First-principles data

SrCaZnS<sub>3</sub> in C2/c | MACE-MPA-0+D3(BJ) (machine-learned potential) | wavenumber of the lowest-lying optical phonon at the Brillouin zone centre (negative if imaginary) -147.4 cm^-1
Sn<sub>2</sub>Pb<sub>3</sub>Si<sub>3</sub> in Cmm2, (001) biaxial strain, ε = -1% | r2SCAN meta-GGA | wavenumber of the lowest-lying optical phonon at the Brillouin zone centre (negative if imaginary) 12.62 cm^-1